{"formula": "Ba6SnO8", "sg": "Fm-3m", "xc": "WC", "incompressibility [GPa]": 80}
{"formula": "Se1 Te2 Ti3", "sg": "R32, #155", "xc": "DFT-r2SCAN", "incompressibility [GPa]": 102}
{"formula": "Ba1 S6 Ta4", "sg": "P4/mmm, #123", "xc": "DFT-r2SCAN", "incompressibility [GPa]": 108}
{"formula": "LiVPtHg", "sg": "F-43m", "xc": "DFT-r2SCAN", "incompressibility [GPa]": 147}
{"formula": "Br2 Cs1 F4 Rb1", "sg": "R-3m, #166", "xc": "DFT-PBEsol", "incompressibility [GPa]": 18}
{"formula": "B2 Hf1 Zr1", "sg": "P4/mmm, #123", "xc": "DFT-PBEsol", "incompressibility [GPa]": 176}
{"formula": "Al1 Cd1 Cu3 Mg1", "sg": "P6₃mc, #186", "xc": "DFT-r2SCAN", "incompressibility [GPa]": 106}
{"formula": "Fe1 Ru6 W1", "sg": "P4/mmm, #123", "xc": "DFT-r2SCAN", "remark": "not the ground state", "incompressibility [GPa]": 301}
{"formula": "Fe1 Ir1 Sr1", "sg": "Imma, #74", "xc": "DFT-PBEsol", "incompressibility [GPa]": 112}
{"formula": "CoNi12Cu3", "sg": "P4/mmm", "xc": "DFT-PBEsol", "incompressibility [GPa]": 218}
{"formula": "Mg1 Pb1 S1 Se1", "sg": "R3m, #160", "xc": "DFT-PBEsol", "incompressibility [GPa]": 63}
{"formula": "Al4 Ni1 Pt2", "sg": "R-3m, #166", "xc": "DFT-r2SCAN", "incompressibility [GPa]": 167}